Q: What does HSE06 on r²SCAN geometries give for an In atom (with a share of the trapped electrons; neighbours O at 2.16, 2.21, 2.25 and 2.45 Å; nearest metal In at 2.89 Å; 2.93 Å from the defect) at interstitial H (charge -1; as a hydroxyl; nearest metals Zn at 2.4 Å, Zn at 2.9 Å, In at 2.9 Å, Zn at 2.9 Å and In at 3.0 Å) in amorphous In-Zn oxide (In:Zn = 1:3) (remark: such values missed their lab check, which had only other elements; a learned potential made the glass; it may ionize in a larger cell; metals trap two of the electrons, and in HSE06 such forms are almost never as stable as charge +1; includes a lasting rearrangement of the glass; the sign means little, as η is near 1)?
A: The nuclear quadrupole interaction constant C_Q(¹¹⁵In) is -146 MHz and the asymmetry η_Q of the quadrupole coupling tensor is 0.94.

Task: estimate the r²SCAN with semicore states result for a Zn atom (bonded to 4 O at 1.93 to 2.00 Å) in non-crystalline In–Ga–Zn oxide with [In]:[Ga]:[Zn] = 1:3:6 (defect-free, quenched sample 7) (remark: such values missed their lab check; a learned potential made the glass).
Answer: ⁶⁷Zn quadrupole coupling constant (C_Q) -14.5 MHz

Task: estimate the rev-vdW-DF2 result for an ordered monolayer of the phosphonic acid C18H39O3P (R-PO(OH)2 → RPO3H* + H*, R = octadecyl, H* on a surface anion) on uncoated AlN(101̄0) substrate (remark: not checked against measurements; a small difference, which magnifies errors; at one density or more, protons moved, so the layer isn't quite the equation's product; at one density or more, the molecules pull a cation off the surface, and may etch it).
Answer: ΔE_rxn per additional molecule for a coverage change from 3.24 to 4.32 nm⁻² (exothermic if negative) -4.6 eV

Task: estimate the PBEsol on HSE06 geometries result for a Nb atom occupying a Zr lattice site (Nb(Zr)) in monoclinic zirconium(IV) oxide (P2₁/c, monoclinic) (charge 0, spin 1/2, about C1 symmetry, nucleus: Zr with 7 O at 2.05 to 2.28 Å, 3.43 Å from the atom with the most spin).
Answer: spin-up minus spin-down electron count in the atom's Voronoi cell 0.014 electrons

Q: What does r²SCAN+rVV10//rev-vdW-DF2 give for the SiHCl₂/Rh(100) adsorption system (remark: the same calculation in rev-vdW-DF2 missed its lab check)?
A: The formation energy relative to HCl(g), SiH₄(g) and H₂(g) is -3.96 eV.

Task: estimate the DFT-HSE06 result for the Mg–B complex (Mg(B)–B(N)) in hexagonal boron nitride (at the measured lattice, charge 0, spin 1/2, about C1 symmetry, nucleus: N with 3 B at 1.41 to 1.46 Å, 2.67 Å from the atom with the most spin).
Answer: net p-electron spin within the atom's projector augmented-wave sphere 0.020 electrons

Q: What does DFT-r2SCAN give for an H atom (of a hydroxyl; nearest O at 0.969 and 2.46 Å; its O has Ga at 2.16 Å (which has 5 O), In at 2.20 Å (6 O), In at 2.20 Å (6 O); H at 2.05 Å) at an O vacancy holding two H (charge +2; as one H on metal and a hydroxyl; the missing O was bonded to 4 In; nearest metals In at 2.1 Å, In at 2.5 Å, In at 2.6 Å, In at 3.1 Å and In at 3.7 Å) in non-crystalline In–Ga–Zn oxide with [In]:[Ga]:[Zn] = 3:1:1 (remark: such values missed their lab check, which had only other elements; a learned potential made the glass)?
A: The ²H quadrupole coupling constant C_Q is 0.286 MHz and the asymmetry η_Q of the quadrupole coupling tensor is 0.03.

Q: What does r²SCAN+rVV10 give for a slab model of the antipolar orthorhombic Pbca HfO₂ (001) surface (free-standing, 6 cation layers) (indexed on a 10.0 × 5.2 × 5.0 Å cell, bare, doped with 1 Si for Hf per 52 Å² cell, dopants in the second cation layer) (remark: not checked against measurements; includes a lasting rearrangement of the host)?
A: The average bond-vector distortion on doping, cation layer 1 counted from the dopant side is 0.67 angstrom, the average bond-vector distortion on doping, cation layer 2 counted from the dopant side is 0.41 angstrom, the average bond-vector distortion on doping, cation layer 3 counted from the dopant side is 0.12 angstrom, the average bond-vector distortion on doping, cation layer 4 counted from the dopant side is 0.05 angstrom, the average bond-vector distortion on doping, cation layer 5 counted from the dopant side is 0.02 angstrom and the average bond-vector distortion on doping, cation layer 6 counted from the dopant side is 0.01 angstrom.

Task: estimate the r²SCAN+rVV10 result for Au_4 cluster on monolayer MoSe₂ (lowest flat-lying form) (remark: the flat form isn't level).
Answer: shortest intracluster Au–Au distance 2.66 angstrom, closest contact with a surface Se atom 2.60 angstrom, total Bader charge of the cluster -0.12 e, net spin magnetisation of the cluster by Hirshfeld partitioning 0.0 μB and cluster–substrate binding energy excluding the relaxation of the detached cluster (positive = bound) 1.89 eV

Q: What does PBEsol on HSE06 geometries give for Pt on Mg's site in MgO (Fm-3m) (charge -1, spin 1/2, about D4h symmetry, nucleus: Mg with 6 O at 2.09 to 2.13 Å, 2.95 Å from the atom with the most spin, mean of 4 alike) (remark: the isotropic part lacks core polarization)?
A: The A_iso(²⁵Mg) is 0.66 MHz and the axial component b of the ²⁵Mg hyperfine tensor (A_∥ = A_iso + 2b) is -0.13 MHz.

Task: estimate the transition-state theory with Eckart tunneling on r²SCAN-D4//ωB97X-D3(BJ) result for the oxidative addition reaction Rh(Me-amd)(CO)₂(g) + HF(g) → RhH(Me-amd)F(CO)₂(g) (Me-amd: N,N'-dimethylacetamidinate) (remark: the same calculation in ωB97M-V missed its lab check on rates; may be far slower at low pressure).
Answer: log₁₀ of the rate coefficient in cm³ molecule⁻¹ s⁻¹ at 100 °C in the high-pressure limit -30.9, log₁₀ of the rate coefficient in cm³ molecule⁻¹ s⁻¹ at 200 °C in the high-pressure limit -27.1, log₁₀ of the rate coefficient in cm³ molecule⁻¹ s⁻¹ at 300 °C in the high-pressure limit -24.6 and log₁₀ of the rate coefficient in cm³ molecule⁻¹ s⁻¹ at 400 °C in the high-pressure limit -22.9

Task: estimate the ωB97M-V//ωB97X-D3(BJ) result for gaseous MoFCl5 (name: pentachlorofluoromolybdenum) (remark: not checked against measurements).
Answer: electron affinity at the fixed neutral geometry 4.89 eV

Q: What does harmonic transition-state theory on r²SCAN+rVV10//rev-vdW-DF2 give for the reaction of surface-bound Mo(OH)Cl₄ with one hydrogen adatom that leaves MoCl₄ and H₂O adsorbed on the Mo/N-terminated (001) face of beta-phase Mo₂N (remark: the same calculation in rev-vdW-DF2 missed its lab check on barriers; may include the slab's own magnetism; only an estimate, as no saddle converged)?
A: The log10 of the forward rate constant in site⁻¹ s⁻¹ at 200 °C and unit coverages is -5.7, the log10 of the forward rate constant in site⁻¹ s⁻¹ at 300 °C and unit coverages is -2.2, the log10 of the forward rate constant in site⁻¹ s⁻¹ at 400 °C and unit coverages is 0.2 and the log10 of the reverse rate constant in s⁻¹ at 300 °C, per site at unit coverages is 0.3.

Task: estimate the DFT-HSE06 result for the Zn–Mn complex (Zn(Ga)–Mn(Ga)) in hexagonal gallium mononitride (charge +1, spin 1, about Cs symmetry, nucleus: Zn with 4 N at 1.99 to 2.18 Å, part of the defect, 3.24 Å from the atom with the most spin) (remark: the isotropic part lacks core polarization).
Answer: isotropic hyperfine coupling constant of ⁶⁷Zn 3.99 MHz and Zn-67 anisotropic HFCC A_dip (A∥ = A_iso + 2A_dip) 0.23 MHz

Q: What does r²SCAN on r²SCAN+rVV10 geometries give for the reaction Si-CH3 + HBr → Si-Br + CH4 of one molecule with one Si-CH3 bond in organosilicate glass (SiCOH) with CH3/Si = 1 (Si₂₂C₂₂O₃₃H₆₆ model) (at one 1.85 Å bond picked for a low transition state, with the attacked Si bonded to 2 O and 2 C, and the leaving C to 3 H and 1 Si at angles of 111°, 111° and 113° to the bond) (remark: barely checked against measurements; the glass is a bond-switching model; probably about 0.2 eV too low, to judge by coupled cluster on molecules)?
A: The TS energy (relative to the isolated molecule and bare glass) is 1.28 eV and the reaction barrier measured from the molecule's most stable state beside the bond is 1.32 eV.

Task: estimate the r²SCAN+rVV10 result for a surface O atom (bonded to 3 Ti, and to Ti of the adsorbate; level with the adsorbate-free surface's top heavy atom; one of 3 alike) beside the adsorbed product of the step O-H* + TiCl4 → O-TiCl3* + HCl on (111) face of TiN with a full O adlayer, one-third H-capped, occupying the positions of the missing next N layer (coverage 1.08 per nm²) (remark: an idealized termination; the product may have lower forms).
Answer: shortest O-Ti bond distance 2.03 angstrom, distance from O to its farthest bonded Ti neighbor 2.06 angstrom and distance from surface O to the bonded Ti atom of the adsorbate 2.16 angstrom

Q: What does rev-vdW-DF2 give for an ordered monolayer of the alcohol C8H18O (R-OH → RO* + H*, R = octyl, H* on a surface anion) on bare tetragonal SrTiO3(001), SrO-ended (4.95 molecules per nm², 3 per cell) (remark: this kind of calculation missed its lab check)?
A: The film thickness from the topmost atom of the uncoated substrate to the topmost atom of the monolayer, ignoring hydrogen is 10.4 angstrom.

Task: estimate the LAK on r²SCAN geometries result for a Ga atom (bonded to 5 O; to 4 O without the defect; 2.65 Å from the defect) at interstitial H (charge +1; as a hydroxyl; nearest metals Ga at 2.6 Å, In at 2.7 Å, In at 2.7 Å, Ga at 3.0 Å and Zn at 3.4 Å) in amorphous InGaZnO₄ (a-InGaZnO₄) (remark: such values missed their lab check; a learned potential made the glass; includes a lasting rearrangement of the glass).
Answer: C_Q(⁷¹Ga) -24.6 MHz

Q: What does PBE0-D3(BJ)/SMD//B3LYP-D4 give for the aqueous cleavage of the Si-Ge bond of SiF3-Ge(SiH3)3 (a cluster model of SiGe) by HF2⁻ (3 further explicit waters, etchant at 1 mol/L, associative path) (remark: this method missed its lab check; the change with temperature is unreliable; the vibrations don't confirm a saddle; ωB97M-V's barriers for Ge and SiGe are far above those from measured etch rates)?
A: The per-bond log10 TST rate (rate in s⁻¹) for 1 M etchant at T = 80 °C is 7.0.

Task: estimate the r²SCAN+rVV10 result for the etch step (*O)3Si(OH) + HF(g) + H2O(g) → (*O)3SiF + H2O(g) + H2O(g) (HF replacing OH, with H2O as the proton's relay) on amorphous SiO2 with 1.4 free OH per nm² (at the Si that starts bonded to O at 1.62, O at 1.63, O at 1.65 and O at 1.66 Å, whose 1.62 Å bond breaks, 1.45 nm² cell) (remark: one patch of a glass that a learned potential made; one site of one small amorphous model; the surface is metastable, as it has a lower form).
Answer: change in outward dipole moment per cell after the reaction step and removal of any gaseous product, relative to the surface before the step -0.07 e Å

Task: estimate the HISS result for an O vacancy near the interface of GeO2 on Ge(110) (4.4 Å into the amorphous GeO2 from interface 1, at a site bonded to 2 Ge) (remark: one site in one model; one charge is only metastable; the same calculation in HSE06 missed its lab check).
Answer: +2/0 CTL with respect to the VBM of Ge -0.38 eV and +1/0 CTL with respect to the VBM of Ge -0.98 eV

Task: estimate the r²SCAN on r²SCAN+rVV10 geometries result for a Cl atom (in Cl4Si2; bonded to Si, and to La of the surface; one of 2 alike) of reacted Si2Cl6 (split into Cl4Si2 (on La and O) and 2 × Cl (on La)) on clean hexagonal La₂O₃(0001) (coverage 0.83 per nm²) (remark: other products may be lower; a little less sure, as it converged slowly).
Answer: q_Bader(Cl) with the core hole (hole charge included) -0.01 e and screening electrons gained by the adsorbate with the core hole (Bader count, which overstates charge transfer) 0.17

Task: estimate the LAK on r²SCAN geometries result for ZnTe (space group F-43m) doped with 2.8×10²⁰ cm⁻³ Ga occupying 1.56% of the Zn sublattice (periodic array of neutral dopants, at the undoped r2SCAN+rVV10 lattice, no spin-orbit coupling) (remark: not checked against measurements).
Answer: computed host E_g without dopants 2.135 eV and computed eigenvalue gap between occupied and empty bands of the doped system on the k-mesh used 0.247 eV

Q: What does LAK on r²SCAN geometries give for an O atom (bonded to 2 In and 2 Zn at 2.03 to 2.25 Å) (the lower in coupling of 2 such) in a-In-Zn-O (cation ratio In:Zn = 5:1) (defect-free, quenched sample 5) (remark: such values missed their lab check; a learned potential made the glass)?
A: The electric quadrupole coupling constant C_Q of the O-17 nucleus is 2.07 MHz.